Simulation summary

HSE06 run on CrCdTlCl6 (11-20) surface in #149, 13.0 Å slab finished: E_vac − E_CBM = 4.96 eV
r2SCAN+D3(BJ) run on Sc2Sb2Se3Te3 in Cm, sheet, 2 layers (remark: doubtful) finished: E_vac − E_CBM = 3.99 eV
LDA run on SiTe2, neutral Te vacancy (site 2 of 2) in a sheet, 24-atom cell finished: E_vac − E_CBM = 3.84 eV
HSE06 run on ReTl2Cl2Br4 (110) surface in #12, 23.0 Å slab (remark: not the ground state) finished: E_vac − E_CBM = 4.32 eV